Computed values

formula, space group, case, method, "distance from the Ru atom to its nearest neighbour, N (charge 0) [Å]", displacement of the Ru atom from the lattice site (charge 0) [Å], "distance from the Ru atom to its nearest neighbour, N (charge -1) [Å]", displacement of the Ru atom from the lattice site (charge -1) [Å], "distance from the Ru atom to its nearest neighbour, N (charge -2) [Å]", displacement of the Ru atom from the lattice site (charge -2) [Å]
monoclinic ordered In0.125Al0.875N, "Cm, no. 8", "ruthenium dopant on an aluminum site (RuAl), ordered compound, not a random alloy, Wyckoff site 4b, 4 × N at d_avg = 1.90 Å", DD-RSH-CAM, 2.01, 0.11, 2.13, 0.04, 2.23, 0.13